Computed values

At the DFT (r2SCAN) level, lead(II) zirconate (PbZrO<sub>3</sub>) in Pnma shows an energy relative to the Pm-3m structure of -44.80 meV/atom.
At the DFT (PBE) level, lead(II) titanate (PbTiO<sub>3</sub>) in P4/mbm shows an energy relative to the Pm-3m structure of 0.00 meV/atom.
At the PBE+D3(BJ) level, strontium tin oxide (SrSnO<sub>3</sub>) in P4/mbm (remark: doubtful: it includes the strain energy of another functional's geometry) shows an energy relative to the Pm-3m structure of -35.92 meV/atom.
According to PBE+SOC, elemental antimony (Sb) in P6<sub>3</sub>/mmc (remark: doubtful) has an energy relative to the Pm-3m structure of 208.1 meV/atom.
According to PBE0, lead hafnium oxide (PbHfO<sub>3</sub>) in P4mm (remark: doubtful: it includes the strain energy of another functional's geometry) has an energy relative to the Pm-3m structure of -36.71 meV/atom.
According to r2SCAN+D3(BJ), bcc Sn in Im-3m (remark: doubtful: it includes the strain energy of another functional's geometry) has an energy relative to the Pm-3m structure of 74.92 meV/atom.
At the DFT-LDA level, rock-salt RbF in Fm-3m (remark: doubtful: it includes the strain energy of another functional's geometry) shows an energy relative to the Pm-3m structure of -55.97 meV/atom.